r²SCAN gives AlGa$_{3}$P$_{2}$As$_{2}$ (space group Cm) (under an applied pressure of 1 GPa) a longest distance from Al to its first shell of neighbours of 2.443 Å and a change in volume of -1.192 %.
r²SCAN predicts that TaMoAuAl$_{5}$ (space group Pmm2) (+0.5% (100) biaxial strain) has a longest distance from Al to its first shell of neighbours of 3.036 Å and a strain normal to the (100) plane of -0.473 %.